DFT results

| compound | symmetry | theory | interband ε2 (0.5 eV) | interband ε2 (0.75 eV) | interband ε2 (1 eV) | interband ε2 (1.25 eV) | interband ε2 (1.5 eV) | interband ε2 (2 eV) |
|---|---|---|---|---|---|---|---|---|
| La₃YGa₄ | P4/mmm, #123 | r2SCAN | 21 | 37 | 43 | 44 | 38 | 25 |